First-principles data

- monoclinic HfO2 (space group P21/c), Pd on Hf's site, charge -1, spin 1/2, about C1 symmetry, nucleus: Hf with 7 O at 1.99 to 2.30 Å, 3.92 Å from the atom with the most spin: hybrid DFT (HSE06) (remark: hardly checked against measurements for such a metal; the isotropic part lacks core polarization) ¹⁷⁷Hf Fermi contact hyperfine interaction 8.92 MHz, dipolar ¹⁷⁷Hf hyperfine coupling constant T (A∥ = a_iso + 2T) 1.12 MHz